Computed values

- InGaZnO4 (IGZO) (P2/m), Zn-on-Ga antisite defect neighboring a Sn dopant on an In site (Zn_Ga–Sn_In), Ga and Zn ordered in rows, charge +1, spin 1/2, on the In site with 6 O at a mean 2.19 Å, about Cs symmetry, nucleus: Ga with 5 O at 1.89 to 2.00 Å, 1.94 Å from the atom with the most spin: DD-PBE0 on HSE06 geometries (remark: the isotropic part lacks core polarization) isotropic ⁶⁹Ga hyperfine coupling a -68.1 MHz, axial ⁶⁹Ga hyperfine coupling b (A∥ = a + 2b) 1.10 MHz
- pre-reactive complex of the abstraction NiCl2 + H → NiCl + HCl in the gas phase, doublet state: PW6B95-D3(BJ)//ωB97X-D3(BJ) (remark: not checked against measurements) enthalpy at 298 K relative to the separated reactants -137.6 kJ/mol
- O in hcp Ru at the symmetric tilt grain boundary with boundary plane (10-12) and rotation axis [1-210], 0.69 nm² per solute atom: DFT-r2SCAN (remark: this method missed its lab check) segregation energy from an interstitial site in bulk Ru (negative if bound) (most stable site) -1.27 eV
- adsorbate-free (111) surface of CoSi2 with Si/Co/Si as its top three atomic layers, C atom (in CH3; bonded to 3 H, and to Si of the surface) of reacted AlMe2Cl (split into CH3AlCl (on Co and Si) and CH3 (on Si)), surface coverage 0.91 nm⁻²: r²SCAN on r²SCAN+rVV10 geometries (remark: other products may be lower) Bader charge of C (ground state) -0.75 e, Bader charge of C (with the core hole, counting its charge) -1.37 e, adsorbate's gain of Bader electrons with the core hole (which overstates the charge transfer) 0.44
- subsurface interstitial F under the Si-terminated C54-TiSi2(111) surface, axes a < b < c, the most weakly bound atom of an adsorbed layer of 10.3 F atoms/nm² (7 per cell), with the others left on the surface, most stable site 2.15 to 4.3 Å deep: rev-vdW-DF2 (remark: the clean surface is partly reconstructed; the layer reconstructs the surface, and other reconstructions may be lower; metastable, as a structure with a displaced host atom lies lower) largest displacement of a host atom (in the cell, from all its F atoms together) 1.83 Å, strain energy of the host lattice (in the cell, from all its F atoms together) 4.56 eV
- AlBr3 adsorbed on Al/Sc-terminated Al3Sc(111): detailed balance with unit sticking on RPBE//rev-vdW-DF2 (remark: the same calculation in rev-vdW-DF2 missed its lab check on binding energies) log10 of the desorption rate constant in s⁻¹ (200 °C) 5.9, log10 of the desorption rate constant in s⁻¹ (300 °C) 7.6, log10 of the desorption rate constant in s⁻¹ (400 °C) 8.8
- P21/c Hf0.75Zr0.25O2 with 12.5% of the cations replaced by Al, charge-balanced by O vacancies at 3.12% site concentration, fully relaxed, single Hf21Zr7Al4O62 SQS: r²SCAN+rVV10 (remark: not checked against measurements) mean optical permittivity 4.42
- H2O adsorbed on amorphous Si3N4 with 4.3 NH2 and 4.3 NH per nm², molecularly adsorbed at 0.86 per nm²: CCSD(T)-corrected RPA+rSE//r²SCAN+rVV10 (remark: not checked against measurements; one small patch, and a learned potential made the glass; the surface is metastable, as it has a lower form) adsorption energy (negative if bound) -0.68 eV